r2SCAN with HSE06 band edges gives a substitutional Ca impurity at the C site in 3C-SiC (remark: an unsure finite-size correction) a ZPL energy for electron capture by the +3 charge state of 1.22 eV, a structural relaxation energy after a defect of charge +3 captures an electron of 0.16 eV and a full width at half maximum of the emission band at 300 K for electron capture at charge +3 of 0.22 eV.
r2SCAN+rVV10 with HSE06 band edges predicts that a substitutional In impurity at the W site in 2H-WSe2 (remark: this method missed its lab check on levels) has a ZPL energy for electron capture by the 0 charge state of 0.87 eV, a structural relaxation energy after a defect of charge 0 captures an electron of 0.07 eV and a full width at half maximum of the emission band at 300 K for electron capture at charge 0 of 0.15 eV.
DD-RSH-CAM predicts that a K interstitial in low quartz (SiO2) (remark: a lower state may be missing; this method missed its lab check on levels) has a 0–0 transition energy for hole capture starting from charge state 0 of 10.02 eV, a structural relaxation energy after a defect of charge 0 captures a hole of 3.30 eV, an average phonon energy ⟨ħω⟩ for hole trapping at a defect of charge 0 of 71 meV, a lower bound on the Huang–Rhys factor S for hole capture in charge state 0 of 46.4, a ΔE_b (classical, nonradiative hole capture, q = 0) of 3.41 eV and an E_em (radiative h⁺ capture, initial charge 0) of 6.72 eV.
hybrid DFT (HSE06) gives a substitutional Cr impurity at the Ga site in CuAu-ordered Ga0.5Al0.5As (alloy with ordered site occupancies) (remark: this method missed its lab check on levels) a ZPL energy for electron capture by the 0 charge state of 1.05 eV, a structural relaxation energy after a defect of charge 0 captures an electron of 0.15 eV, a mean energy of the phonons coupled to electron capture by a center of charge 0 of 30 meV, a Huang–Rhys factor S (lower bound, electron capture, q = 0) of 5.2, a classical activation energy for non-radiative electron capture by a centre of charge 0 of 1.30 eV and a peak emission energy E_em for electron capture at charge 0 (if radiative) of 0.90 eV.
DD-RSH-CAM gives a substitutional Gd impurity at the Si site in zircon-type ZrSiO4 (remark: a charge may not be stable; this method missed its lab check on levels) a ZPL energy for electron capture by the 0 charge state of 5.26 eV, a structural relaxation energy after a defect of charge 0 captures an electron of 1.85 eV, a mean energy of the phonons coupled to electron capture by a center of charge 0 of 87 meV, a classical activation energy for non-radiative electron capture by a centre of charge 0 of 1.56 eV, a peak emission energy E_em for electron capture at charge 0 (if radiative) of 3.41 eV and a full width at half maximum of the emission band at 300 K for electron capture at charge 0 of 0.98 eV.
hybrid DFT (HSE06) gives W on Hf's site in HfO2 (space group Pca21) a ZPL energy for electron capture by the +2 charge state of 3.10 eV, a structural relaxation energy after a defect of charge +2 captures an electron of 0.95 eV, a mean energy of the phonons coupled to electron capture by a center of charge +2 of 82 meV, a Huang–Rhys factor S (lower bound, electron capture, q = +2) of 11.5, a classical activation energy for non-radiative electron capture by a centre of charge +2 of 1.21 eV and a peak emission energy E_em for electron capture at charge +2 (if radiative) of 2.15 eV.
hybrid DFT (HSE06) gives B on N's site in wurtzite GaN (space group P63mc) a 0–0 transition energy for hole capture starting from charge state -1 of 1.74 eV, a structural relaxation energy after a defect of charge -1 captures a hole of 0.55 eV, an average phonon energy ⟨ħω⟩ for hole trapping at a defect of charge -1 of 56 meV, a lower bound on the Huang–Rhys factor S for hole capture in charge state -1 of 9.9, a ΔE_b (classical, nonradiative hole capture, q = -1) of 0.64 eV and an E_em (radiative h⁺ capture, initial charge -1) of 1.18 eV.
r2SCAN with HSE06 band edges predicts that a substitutional Ga impurity at the Zr site in tetragonal ZrO2 (remark: this method missed its lab check on levels) has a ZPL energy for electron capture by the 0 charge state of 4.80 eV, a structural relaxation energy after a defect of charge 0 captures an electron of 1.41 eV, a mean energy of the phonons coupled to electron capture by a center of charge 0 of 50 meV, a Huang–Rhys factor S (lower bound, electron capture, q = 0) of 28.3, a classical activation energy for non-radiative electron capture by a centre of charge 0 of 2.04 eV and a full width at half maximum of the emission band at 300 K for electron capture at charge 0 of 0.72 eV.